We ran r2SCAN+rVV10 on the band of the O-H stretch of weakly hydrogen-bonded OH bonded to Si (the higher in wavenumber of 2 such; 2 modes per cell) at the reacting site before the step O-H* + Hf(NEtMe)4 → O-Hf(NEtMe)3* + HNEtMe on Q³ α-cristobalite SiO2(101) surface (4.9 SiOH nm⁻²) (1.6 nm² cell) (remark: such values missed their lab check in r2SCAN+rVV10) and found that its harmonic wavenumber (intensity-weighted mean) is 3773 cm-1 and its harmonic wavenumber with D in place of H is 2747 cm-1.